DFT results

* Sn(100)/fluorite-structured PbF₂(110): r2SCAN+rVV10 interlayer distance at the interface 2.86 Å